DFT results

bare W(110) slab, intact adsorbed NH2, coverage 0.88 per nm² / r2SCAN on r2SCAN+rVV10 geometries (remark: at best metastable, as a reacted form is lower) / surface work function in the presence of the adsorbate 4.53 eV
uncovered (111) face of CoSi2 with a terminal silicon–cobalt–silicon trilayer, intact adsorbed benzotriazole, coverage 0.91 per nm² / r2SCAN on r2SCAN+rVV10 geometries / surface work function in the presence of the adsorbate 3.44 eV
0.25 ML O(fcc)/Ir(111)-(2×2), intact adsorbed tBuNH2, coverage 0.98 per nm² / r2SCAN on r2SCAN+rVV10 geometries / surface work function in the presence of the adsorbate 4.50 eV
bare Co(0001), adsorbed product of the step SiH3* → SiH2* + H* (earlier: SiH4 dissociates at its bond to H), coverage 1.19 per nm² / r2SCAN on r2SCAN+rVV10 geometries (remark: the product may have lower forms) / surface work function in the presence of the adsorbate 4.59 eV